DFT results

Ce-doped polar orthorhombic Hf0.5Zr0.5O2 (Pca2₁) with Ce on 6.25% of cation sites, film orientation (111), +1% biaxial strain, Hf15Zr15Ce2O64 simulation cell, one quasi-random structure | r2SCAN+rVV10 | average QTAIM atomic charge of Ce 2.41 e | average QTAIM atomic charge of Hf 2.73 e | average QTAIM atomic charge of Zr 2.69 e | average QTAIM atomic charge of O -1.35 e
Ce-doped tetragonal ZrO2 (P42/nmc) with 6.25% of the cation sites substituted, coherent with the (111) plane of the polar phase at +3% biaxial strain, in its own most stable orientation, one SQS supercell (Zr30Ce2O64) | r2SCAN+rVV10 (remark: the tetragonal cell is distorted, and is tetragonal only on average) | average QTAIM atomic charge of Ce 2.42 e | average QTAIM atomic charge of Zr 2.69 e | average QTAIM atomic charge of O -1.34 e